Simulation summary

Compound; System; Functional; Remark; Deviation of the cation interplanar spacing d_1,2 from its bulk value (planes indexed from the higher-vacuum-level surface) [%]; Deviation of the cation interplanar spacing d_2,3 from its bulk value (planes indexed from the higher-vacuum-level surface) [%]; Deviation of the cation interplanar spacing d_3,4 from its bulk value (planes indexed from the higher-vacuum-level surface) [%]; Deviation of the cation interplanar spacing d_4,5 from its bulk value (planes indexed from the higher-vacuum-level surface) [%]; Deviation of the cation interplanar spacing d_5,6 from its bulk value (planes indexed from the higher-vacuum-level surface) [%]
freestanding (010)-oriented nonpolar Pbcn Hf0.5Zr0.5O2 thin film with a thickness of 6 cation layers; Miller indices referred to a 4.9 × 5.7 × 5.2 Å cell, alternating Hf and Zr planes, clean surface; r²SCAN+rVV10; this method missed its lab check; -1.9; -0.5; -0.5; -0.7; -2.7